[DFT-HSE06] monoclinic HfO2(001) on amorphous SiO2, Si atom (bonded to 4 O at 1.62 to 1.66 Å; 2.7 Å from the defect's centre; 4.4 Å into the amorphous SiO2 from the interface) at an O vacancy (charge +2; 6.2 Å into the amorphous SiO2 from the interface) in a stack (remark: one small model of the interface; includes a wider rearrangement of the stack; atoms move off their sites): intrinsic-atomic-orbital (IAO) charge of Si (ground state) = 1.84 e
[rev-vdW-DF2//r2SCAN+rVV10] fluorinated m-HfO2(-111), F areal density 18.3 × 10¹⁴ cm⁻², ligand transfer F* + SiH4 → H* + SiH3F, which hands H to a top Hf atom (originally bonded to 5 F and 3 O), 1.31 nm² supercell (remark: r2SCAN+rVV10 missed its lab check on barriers; the product has a lower form; the starting site has a lower form; the surface is metastable, as it has a lower form): overall barrier (largest rise from any state to a later one, desorption included) = 1.26 eV
[rev-vdW-DF2 + harmonic transition-state theory] nitrogen ingress at the Co/Si-terminated (100) face of CoSi, adsorbed nitrogen at 5.1 atoms per nm² (4 per cell), only the most loosely bound atom below the surface, moving from its most favorable site at most 2.15 Å deep to the most favorable one between 2.15 and 4.3 Å deep (remark: not checked against measurements; magnetic, but relaxed without spin; the saddle leads to a state with another adatom moved): log10 of the rate constant in s⁻¹ (200 °C) = -14.9, log10 of the rate constant in s⁻¹ (300 °C) = -10.0, log10 of the rate constant in s⁻¹ (400 °C) = -6.5
[RPBE//r2SCAN+rVV10] amorphous Si3N4 with 4.3 NH2 and 4.3 NH per nm², reaction N-H* + SiH3(NiPr2) → N-SiH3* + HNiPr2 (first ligand exchange), cell area 1.16 nm² (remark: not checked against measurements; one patch of a glass that a learned potential made): adsorption energy before reaction (negative if bound) = 0.49 eV
[r2SCAN+rVV10] reconstructed (101) surface of α-cristobalite SiO2 with NH2, with 4.9 HCl per nm² adsorbed, 1.63 nm² supercell (remark: from a provisional projection; the surface is metastable, as it has a lower form): mean Cl-Si ICOHP (added Cl bonded to 1 Si) = -8.09 eV, mean Cl-Si bond order ICOBI (added Cl bonded to 1 Si) = 0.89
[DFT-PBEsol] bare ruthenium (0001) substrate, band of the antisymmetric Ru-C stretch of CH2 bonded to three Ru (mixed with the twist of CH2 bonded to three Ru; the higher in wavenumber of 2 such; one mode per cell) at the reacting site after the step Me* → CH2* + H* (earlier: Me is adsorbed alone), 1.0 nm² surface cell (remark: the product may have lower forms): mean length of the stretching bonds = 2.058 Å
[DFT-HSE06] InAl3P4 (P-43m, no. 215), W substituting for Al, atomically ordered alloy: distance from the W atom to its nearest neighbour, P (charge -1) = 2.43 Å, displacement of the W atom from the lattice site (charge -1) = 0.01 Å
[binary-encounter-Bethe (BEB) theory on G0W0 levels//ωB97X-D3(BJ)] gaseous RhI4, name: rhodium tetraiodide (remark: not checked against measurements): electron-impact ionization rate coefficient (Maxwellian electrons, kT = 2 eV) = 1.8e-15 m³/s, electron-impact ionization rate coefficient (Maxwellian electrons, kT = 3 eV) = 1.2e-14 m³/s, electron-impact ionization rate coefficient (Maxwellian electrons, kT = 5 eV) = 6.2e-14 m³/s, electron-impact ionization rate coefficient (Maxwellian electrons, kT = 10 eV) = 2.6e-13 m³/s
[r2SCAN on r2SCAN+rVV10 geometries] (110) surface of molybdenum with a 2×1 superstructure of oxygen in threefold hollows at half-monolayer coverage, Co atom (in C12H10Co2O6; bonded to 4 C and Co, and to 2 Mo of the surface) of reacted dicobalt hexacarbonyl tert-butylacetylene (rearranged), surface coverage 0.55 nm⁻² (remark: other products may be lower): Bader charge of Co (ground state) = 0.46 e, Bader charge of Co (with the core hole, counting its charge) = 0.32 e, adsorbate's gain of Bader electrons with the core hole (which overstates the charge transfer) = 0.87
[RPBE] a single H adatom on W(211) (remark: the same calculation in r2SCAN+rVV10 missed its lab check on barriers): hopping diffusion barrier in the easiest direction = 0.671 eV, hopping diffusion barrier in the second easiest direction = 0.802 eV
[TASK] V_O near the m-ZrO2(001)/a-SiO2 interface, interface 2, 2.6 Å deep in monoclinic ZrO2, 4 bonds to Zr (remark: one site in one model; the same calculation in HSE06 missed its lab check): transition level above valence band of monoclinic ZrO2 (+2/+1) = 3.67 eV, transition level above valence band of monoclinic ZrO2 (+1/0) = 3.76 eV
[r2SCAN+rVV10] short-circuited Mo(110)/Hf0.5Zr0.5O2(001)/Mo(110) capacitor with a polar Pca2_1 film, 8 cation planes thick, ordered alloy, bcc Mo strained to fit the film, abrupt single-domain model, polarization counted from cubic fluorite, with Nb in place of the metal of the electrode's first plane at its top interface, polarized away from the top interface, at the interface that the polarization points away from (remark: not checked against measurements): areal density of contacts from the film's Hf to the electrode's Nb = 11.4 per nm², shortest length of contacts from the film's Hf to the electrode's Nb = 3.08 Å, mean length of contacts from the film's Hf to the electrode's Nb = 3.40 Å
[ωB97X-D3(BJ)] the gas-phase protolysis Hf(N(CH3)2)4 + HCOOH → Hf(N(CH3)2)3(HCOO) + HN(CH3)2: Hf-O distance (new bond in the first product) = 2.27 Å, Hf-O Mayer bond order (new bond in the first product) = 0.97, Hirshfeld charge on the Hf in the first product = 0.72 e, H-N distance (new bond in the second product) = 1.01 Å, H-N Mayer bond order (new bond in the second product) = 0.98
[B3LYP-D4/C-PCM] the fourth intermediate in the aqueous cleavage of the Si-N bond of Si(NH2)(OH)2-N(SiH3)2 (a cluster model of silicon nitride) by two HF, 3 further explicit waters, etchant at 1 mol/L, its parts already together, associative path; at this point: adduct: Si-N distance (bond to the leaving group) = 2.004 Å
[r2SCAN-D4//ωB97X-D3(BJ)] reactant complex for gas-phase abstraction from SiH3N(CH3)2 by atomic bromine to give SiH2N(CH3)2 and HBr, spin multiplicity 2 (remark: not checked against measurements): enthalpy at 298 K relative to the separated reactants = -79.7 kJ/mol
[DFT-PBEsol] AlN in the NaCl (B1) structure containing 8.33% lithium and 8.33% phosphorus on the metal sites, σ = 0, single SQS configuration, Al40Li4P4N48 (remark: the same calculation in r2SCAN+rVV10 missed its lab check): energy relative to the wurtzite phase = 127.6 meV per formula unit
[DFT-r2SCAN] C (Fd-3m), Co on C's site, net spin 0 μB at charge +1 and 1 μB at charge 0 (remark: such barriers missed their lab check, and real ones can be far lower): Marcus capture barrier (hole capture at charge 0) = 1.96 eV
[r2SCAN+rVV10] AlN(10-10), with one OH on each top Al and one H on each top N, loss peak (mostly the O-H stretch of weakly hydrogen-bonded OH bonded to Al) in the infrared difference spectrum (after less before, reacting groups only, field normal to the surface, 20 cm-1 line width) of the step O-H* + MoO2Cl2 → O-MoO2Cl* + HCl, 0.9 nm² cell (remark: not checked against measurements; the product may have lower forms): infrared intensity lost (per cell, as that of one line of the same height) = 54 km/mol
[rev-vdW-DF2] CH3CH* → CH3C* + H* on Al/Cu-terminated η2-CuAl(001) (axes b < c < a): C-H distance in the transition state (breaking bond) = 1.81 Å, magnitude of the transition state's imaginary frequency (rigid slab) = 803 cm-1, net Bader charge on the adsorbate in the transition state = -1.52 e, zero-point correction to the forward barrier = -0.15 eV
[DFT-r2SCAN] a-In–Ga–Zn–O with cation ratio In:Ga:Zn = 5:1:6, O atom (bonded to 2 In and 2 Zn; to 1 In and 2 Zn without the defect; 2.57 Å from the defect) at interstitial H (charge -1; as H on metal; nearest metals Zn at 1.7 Å, In at 1.9 Å, Zn at 2.2 Å, Zn at 3.3 Å and In at 3.5 Å) (remark: such values missed their lab check; a learned potential made the glass; usually not the lowest form at this charge): quadrupole coupling C_Q of ¹⁷O = 2.76 MHz, field-gradient asymmetry η = 0.56
[r2SCAN with semicore states] amorphous gallium-zinc oxide (1:2 Ga:Zn), O atom (bonded to 1 Ga and 3 Zn at 1.84 to 2.09 Å) (the higher in coupling of 2 such), non-defective cell, melt-quench realization 3 (remark: such values missed their lab check; a learned potential made the glass): quadrupole coupling C_Q of ¹⁷O = 3.09 MHz
[PBE0-D3(BJ) on r2SCAN+rVV10 geometries] amorphous InGaZnO4, reaction Zn-O + HBr → Zn-Br + H-O of one molecule with one Zn-O bond, at one 1.92 Å bond picked for a low transition state, with the attacked Zn bonded to 4 O, and the leaving O to 2 Ga and 1 Zn at angles of 122° and 123° to the bond (remark: a learned potential made the glass; the molecule falls apart with no barrier; the attacked bond doesn't fully break): calculated gap of the cell at Γ (in the product) = 3.25 eV
[a collision-limit estimate on CCSD(T)//PBE0-D3(BJ)] gas-phase reaction Os(CO)5 → Os(CO)4 + CO (remark: not checked against measurements): log10 of an upper bound on the high-pressure rate constant in s⁻¹ (200 °C) = 1.7, log10 of an upper bound on the high-pressure rate constant in s⁻¹ (300 °C) = 4.6, log10 of an upper bound on the high-pressure rate constant in s⁻¹ (400 °C) = 6.6
[PBEsol on HSE06 geometries] GaN, Mg substituting for Ga next to P substituting for N, charge 0, spin 1/2, about C3v symmetry, nucleus: Ga with 4 N at 1.91 to 1.96 Å, 3.74 Å from the atom with the most spin, mean of 6 alike: quadrupole coupling eQVzz/h of ⁶⁹Ga = -10.6 MHz, net spin on the atom (in its Voronoi cell) = -0.001 electrons
[r2SCAN molecular dynamics] bare amorphous Al2O3, one impact of a neutral 15 eV Ar atom, incident along the normal, aimed at a point 0.1 Å from the highest Al atom, on a line that passes 0.10 Å from Al 0.5 Å below the top and 1.69 Å from O at the top, slab at 0 K (remark: the total energy wasn't well conserved; one trajectory, not a mean; a learned potential made the glass): kinetic energy of the atoms that stay (at the run's end, after 192 fs) = 6.05 eV, gain in potential energy (at the run's end, after 192 fs) = 5.52 eV, energy carried off by the damping that stands for the surrounding solid (at the run's end, after 192 fs) = 2.55 eV
[harmonic transition-state theory on rev-vdW-DF2] H2* → 2 H* over MeCp-covered Rh(111) at a MeCp density of 2.5 nm⁻², supercell area of 1.57 nm² (remark: this method missed its lab check on clean surfaces' barriers; an adsorbed state may be short-lived; only a state on top of the layer, and a chemisorbed one may have been missed; it may split as it lands; no saddle, as the path falls straight to the products): log10 of the forward rate constant in s⁻¹ (200 °C) = 10.5, log10 of the forward rate constant in s⁻¹ (300 °C) = 10.4, log10 of the forward rate constant in s⁻¹ (400 °C) = 10.4
[r2SCAN-D4/SMD//B3LYP-D4] aqueous cleavage of the Ge-Ge bond of Ge(OGeH3)3-GeH3 (a cluster model of germanium under its native oxide) by F⁻, 3 extra explicit H2O, [etchant] = 1 M, associative pathway (remark: this method missed its lab check; rough, as its top isn't a saddle; ωB97M-V's barriers for Ge and SiGe are far above those from measured etch rates): Gibbs energy barrier at 25 °C (largest rise from the reactants or any minimum reached first) = 133.0 kJ/mol, log10 of the Eyring rate per bond in s⁻¹ (25 °C, 1 mol/L of etchant) = -10.5
[PBEsol ΔSCF on r2SCAN+rVV10 geometries] bare Cu(111), C atom (bonded to 2 H, N and C) of intact adsorbed (3-aminopropyl)triethoxysilane, coverage 0.67 per nm² (remark: not checked against measurements): core-level C 1s binding-energy shift (relative to C bonded to 2 H, N and C in gaseous APTES, after adding the adsorbate-free surface's work function) = -0.31 eV
[DFT-r2SCAN] Si, substitutional Sn next to interstitial C, M_tot = 0 μ_B at q = 0, M_tot = 1 μ_B at q = -1 (remark: this method missed its lab check): transition level above valence band (0/-1) = 0.76 eV, transition level below conduction band (0/-1) = 0.01 eV
[r2SCAN-D4/SMD//B3LYP-D4 with no outer waters] aqueous conversion of [VO(SO4)(H2O)4] (distorted octahedral, doublet, ligand bound by 1 sulfuryl O) to [VO(SO4)(H2O)3] (octahedral, doublet, ligand bound by 2 sulfuryl O), balanced by liquid water; ligand, in any protonation state: sulfate (remark: not checked against measurements): standard Gibbs energy change at 25 °C = 2.0 kJ/mol
[r2SCAN ΔSCF on HSE06 geometries] a-Al2O3 on a-In3GaZn2O8, Ga atom (bonded to 3 O at 1.83 to 1.90 Å and 1 N at 1.91 Å; bonded to the added N; 0.4 Å into the amorphous In3GaZn2O8 from the interface) at an O vacancy with added NH (charge 0; 1.1 Å into the amorphous In3GaZn2O8 from the interface) in a stack (remark: atoms' shifts narrowly missed their lab check; one small model of the interface): core-level Ga 2p binding-energy shift (relative to the mean line inside the amorphous In3GaZn2O8 without the defect) = -0.29 eV
[rev-vdW-DF2] the reaction HfH(cyclo[CCHCHCHCH])Cp(NH)Cl* → HfH(cyclo[CCHCHCHCH])(NH)Cl* + (Cp)* on Hf/N-terminated HfN(100) (remark: this method missed its lab check): activation barrier from the adsorbed reactant = 1.56 eV